With PBE0-D3(BJ)/SMD//B3LYP-D4, we obtain for the aqueous cleavage of the Si-H bond of Si-H on the dimer of a nine-atom cage cut from Si(100) and capped with H (a cluster model of silicon) by water (3 further explicit waters, in pure water, associative path) (remark: this method missed its lab check) a maximum Gibbs energy rise from the reactants or any minimum to a later transition state at 25 °C of 124.2 kJ mol⁻¹ and a per-bond log10 TST rate (rate in s⁻¹) in water alone at T = 25 °C of -9.0.
With PBE0-D3(BJ)//ωB97X-D3(BJ), we obtain for the gas-phase dissociative electron attachment e⁻ + WCl4Br → WCl3Br + Cl⁻ (remark: not checked against measurements) a thermochemical reaction threshold ΔE(0 K) of -0.75 eV.
Calculations on a surface Co atom (bonded to 9 Co, and to S of the adsorbate; 0.1 Å above the adsorbate-free surface's top heavy atom; one of 2 alike) beside the adsorbed product of the step EtSH → SEt* + H* (EtSH dissociates at a bond to H) on uncovered (0001) face of cobalt (coverage 1.19 per nm²) with PBEsol ΔSCF on r²SCAN+rVV10 geometries (remark: its lab check passed, but had no case like this; the product may have lower forms; about the mean of a spin-split line) yield a Co 2p3/2 core-level shift with respect to the substrate line of -0.17 eV.
With r²SCAN-D4//ωB97X-D3(BJ), we obtain for gas-phase OH⁺ formation via e⁻ + SnO(OH)₂ → SnO(OH) + OH⁺ + 2e⁻ (remark: not checked against measurements) a thermochemical reaction threshold ΔE(0 K) of 15.86 eV.
Calculations on gaseous Rh(allyl)(CO)3 (name: (allyl)tricarbonylrhodium) with binary-encounter-Bethe (BEB) theory on Hartree-Fock orbitals with an ωB97M-V threshold (remark: not checked against measurements; Hartree-Fock's electronic state may differ from DFT's) yield a total ionization cross section at an incident electron energy of 8 eV of 0.00925 Å², a total ionization cross section at an incident electron energy of 10 eV of 0.375 Å², a total ionization cross section at an incident electron energy of 12 eV of 1.11 Å², a total ionization cross section at an incident electron energy of 15 eV of 2.59 Å², a total ionization cross section at an incident electron energy of 20 eV of 5.80 Å² and a total ionization cross section at an incident electron energy of 30 eV of 12.0 Å².
Calculations on As_N in beta-Si₃N₄ (6h N site, charge +2, As relaxed off the site, like an interstitial beside a vacancy, no free-carrier scattering, 1e20 defects/cm³, averaged over directions) with PBEsol (partly with r²SCAN force constants) + T-matrix and Boltzmann transport (remark: the same calculation in r2SCAN missed its lab check on dopants that give free carriers; the defect's scattering is probably a little low; this method makes the pure crystal's conductivity far too high) yield a lattice thermal conductivity at 300 K with defect scattering from force-constant changes only of 53.1 W/m·K.
Calculations on the band of the symmetric C-H stretch of CH3 bonded to N (2 modes per cell) at the reacting site after the step O-H* + SiMe3(NMe2) → O-SiMe2(NMe2)* + CH4 on a-SiO₂ surface at a coverage of 4.1 OH/nm² (1.5 nm² cell) with r²SCAN+rVV10 (remark: such values missed their lab check in r2SCAN+rVV10; one small patch, and a learned potential made the glass; noisy force constants; the product may have lower forms) yield a lowest harmonic normal-mode frequency within the band of 2967 cm⁻¹ and an ω_harm (highest mode of the band) of 2989 cm⁻¹.
With r²SCAN+rVV10, we obtain for a free-standing (111) slab of monoclinic (P21/c) HfO₂ with 5 cation layers (with 1 HF taken up on each face per 49 Å² cell) (remark: not checked against measurements) a d_1,2 (cation layers numbered from the surface, mean of both surfaces) of 2.816 angstrom and a d_2,3 (cation layers numbered from the surface, mean of both surfaces) of 2.819 angstrom.
With transition-state theory on r²SCAN+rVV10 (no better than guessing on published processes), we obtain for the initial uptake of tetrakis(dimethylamido)hafnium after the inhibitor bis(dimethylamino)dimethylsilane (100 Pa; a layer with a one-molecule gap in each cell wherever it stays) on bare W(110) surface versus the β-Si₃N₄(0001) surface with 6.0 OH per nm² and 6.0 NH per nm² (precursor at 10 Pa) (remark: this method missed its lab check on sticking probabilities; first steps on ideal surfaces, not a film's selectivity; the slab has a lower form; this approach missed its lab check on selectivity; uptake on W(110) may be too high; uptake on hydroxylated Si3N4 may be too high) a log10 of the uptake rate on W(110) over that on hydroxylated Si₃N₄ at 150 °C of 0.0, a log10 of the uptake rate on W(110) over that on hydroxylated Si₃N₄ at 250 °C of 0.0 and a log10 of the uptake rate on W(110) over that on hydroxylated Si₃N₄ at 350 °C of 0.1.
With r²SCAN+rVV10, we obtain for the reaction Si-N + HCl → Si-Cl + H-N of one molecule with one Si-N bond in amorphous SiOCN with 11% H (modelled as Si40O40N18C10H14) (at one 1.69 Å bond picked for a low transition state, with the attacked Si bonded to 2 O and 2 N, and the leaving N to 1 H and 2 Si at angles of 117° and 135° to the bond) (remark: the glass is a bond-switching model; the attacked bond doesn't fully break) a calculated Γ–Γ gap of the periodic cell in the product configuration of 4.52 eV.
With PBE0-D4//rev-vdW-DF2, we obtain for solid Ti(O2CtBu)3(OtBu) (molecular crystal, space group P21, 2 formula units per primitive cell) (remark: the same calculation in rev-vdW-DF2 missed its lab check on differences between like compounds) a sublimation energy excluding zero-point and thermal contributions of 116.2 kJ mol⁻¹, a Δ_subH at 298 K (approximated by static Δ_subE − 2RT) of 111.2 kJ mol⁻¹ and a ΔE_disp (D4 part of the static sublimation energy) of 125.6 kJ mol⁻¹.
Calculations on the gas-phase electron-impact dissociative ionization e + SbH₃ → SbH₂⁺ + H + 2e with r²SCAN-D4//ωB97X-D3(BJ) (remark: not checked against measurements) yield a thermochemical reaction threshold ΔE(0 K) of 11.60 eV.
With RPBE on r²SCAN+rVV10 geometries, we obtain for Sn single atom + V_S(top) in free-standing 1T-HfS₂ monolayer (remark: not checked against measurements; assumes that the spin changes freely) an activation energy for passing through the sheet from above, starting from the landing site of 3.89 eV and a ΔE‡ for upward passage through the sheet, relative to the landing site on the lower face of 2.74 eV.
With r2SCAN, we obtain for one added water molecule (whole or as two hydroxyls) in amorphous In-Zn oxide (In:Zn = 1:1) (at a site beside a void where it rests at charge 0 as two hydroxyls, with O bonded to Zn at 1.91 Å, Zn at 2.03 Å, In at 2.34 Å, and O bonded to Zn at 1.97 Å, In at 2.23 Å, Zn at 2.29 Å) (remark: a learned potential made the glass; not checked against measurements, and a related check on crystals missed; one site in one model) a dissociation energy ΔE_diss (intact molecule → two hydroxyls) of -0.52 eV.
With ωB97M(2)//PBE0-D3(BJ), we obtain for the gas-phase reaction Ge(dmamp)2 → Ge(dmamp) + dmamp (dmamp: 1-dimethylamino-2-methyl-2-propoxo) (remark: not checked against measurements) a DH_298 (bond dissociation enthalpy) of 411.4 kJ mol⁻¹.
Calculations on Al(C₂H₅)Cl₂* on Al/Co-terminated CoAl(110) with RPBE//rev-vdW-DF2 (remark: the same calculation in rev-vdW-DF2 missed its lab check; some starts fell apart, so it may be short-lived) yield an adsorption energy (negative values indicate binding) of -0.75 eV and a formation energy relative to Al(s), CH₄(g), HCl(g) and H₂(g) of -1.25 eV.